Calculated properties

Compound & System & Method & Remark & Result \\
\hline
(010) 180° DW in polar Pca21-phase HfO2 & with the tetragonal pattern reversed and the polar layers in register, which is locally Pbca, strained across the polar axis by 0% along a and +1.5% along b & r2SCAN+rVV10 & not checked against measurements & domain-wall energy -23.4 mJ/m²; coherent domain-wall motion barrier per step, with O kept in its cation tetrahedron 612.5 mJ/m²; electric field at which the rigid-wall migration barrier vanishes at 0 K, with oxygen staying inside its cation tetrahedron 42 MV/cm; polarization discontinuity across the wall, O retained in its cation tetrahedron 103.8 μC cm⁻²; normal expansion at the domain wall, δ⊥ -3 pm \\
(010) 180° DW in polar Pca21-phase Hf0.5Zr0.5O2 & with the tetragonal pattern kept and the polar layers in register, cations ordered in planes that alternate along c, at +2% biaxial strain across the polar axis & r2SCAN+rVV10 & not checked against measurements & domain-wall energy 263.8 mJ/m²; coherent domain-wall motion barrier per step, with O kept in its cation tetrahedron 78.3 mJ/m²; electric field at which the rigid-wall migration barrier vanishes at 0 K, with oxygen staying inside its cation tetrahedron 5.2 MV/cm; polarization discontinuity across the wall, O retained in its cation tetrahedron 92.3 μC cm⁻²; normal expansion at the domain wall, δ⊥ 12 pm \\
(10-10)-plane 180° domain wall of wz-BeO & IDB* zigzag inversion domain boundary, -2% biaxial strain perpendicular to the c axis & r2SCAN meta-GGA & not checked against measurements & domain-wall energy 233.9 mJ/m²; activation energy per unit area for moving the entire domain wall one step 572.2 mJ/m²; polarization change across the domain wall 260.1 μC cm⁻² \\
the 180° domain wall on (100) in polar orthorhombic (Pca21) ZrO2 & with the tetragonal pattern kept and the polar layers in register, at +2% biaxial strain across the polar axis & GGA-PBEsol & not checked against measurements & domain-wall energy 149.2 mJ/m²; coherent domain-wall motion barrier per step, with O kept in its cation tetrahedron 87.1 mJ/m²; polarization discontinuity across the wall, O retained in its cation tetrahedron 93.1 μC cm⁻² \\
the 180° domain wall on (11-20) in wurtzite BN & the armchair inversion boundary, at +4% biaxial strain across the polar axis & r2SCAN meta-GGA & not checked against measurements & domain-wall energy 766.8 mJ/m²; activation energy per unit area for moving the entire domain wall one step 931.3 mJ/m²; polarization change across the domain wall 402.9 μC cm⁻² \\
(11-20)-plane 180° domain wall of wz-InN & armchair IDB, +4% biaxial strain in the c-plane & GGA-PBEsol & not checked against measurements; one structure has almost no gap & domain-wall energy 180.9 mJ/m²; activation energy per unit area for moving the entire domain wall one step 122.1 mJ/m² \\
(31-40)-plane 180° domain wall of wz-CdS & stepped IDB* (a kink each 3½ cells), propagating through movement of those kinks, under -3% c-plane biaxial strain & r2SCAN+rVV10 & not checked against measurements & domain-wall energy 165 mJ/m²; activation energy per unit area for moving the entire domain wall one step 63.4 mJ/m²; activationless field for motion of the whole domain wall at 0 K 22 MV/cm; polarization change across the domain wall 119.0 μC cm⁻² \\
(11-20)-plane 180° domain wall of wz-GaN & armchair IDB, -3% biaxial strain in the c-plane & LDA on r2SCAN+rVV10 geometries & not checked against measurements & domain-wall energy 486.3 mJ/m²; activation energy per unit area for moving the entire domain wall one step 418.5 mJ/m² \\